Calculated properties

- Ge3 Hf4 O16 Rb4 [P-4], (001) surface plane: DFT (r2SCAN) specific surface energy 0.5 J m-2
- Ca5Sb2Te2 [Cmce]: phonons at Γ and the response to a field (r²SCAN+rVV10) static permittivity entered in the AMSET transport calculation 17.5, polar phonon effective energy ħω_eff 22 meV